DFT results

1. H_i in a-In-Si-O (In:Si = 5:1), simulation cell of 155 atoms, sample ID 6: DD-PBE0 (remark: a learned potential made the glass; the activation energy is too high, to judge by measurements on In-Ga-Zn oxides) activation energy for long-range migration out of the deepest trap site, charge +1 1.71 eV
2. interstitially incorporated H in amorphous In–Ga–Sn–Zn–O (atomic ratio In:Ga:Sn:Zn = 2:1:1:2), simulation cell of 145 atoms, sample ID 4: DD-PBE0 (remark: a learned potential made the glass; the activation energy is too high, to judge by measurements on In-Ga-Zn oxides) activation energy for long-range migration out of the deepest trap site, charge +1 1.39 eV
3. interstitial H in amorphous In-Ga-Zn oxide (In:Ga:Zn = 3:2:1), 174-atom sample no. 1: DD-PBE0 (remark: a learned potential made the glass; the activation energy is too high, to judge by measurements) activation energy for long-range migration out of the deepest trap site, charge +1 1.21 eV
4. an O vacancy in amorphous In-Ga-Zn oxide (In:Ga:Zn = 2:1:1), 171-atom sample no. 7: HISS (remark: a learned potential made the glass; not checked against measurements; corrected for the glass's own relaxation) activation energy for long-range migration out of the deepest trap site, charge +2 1.60 eV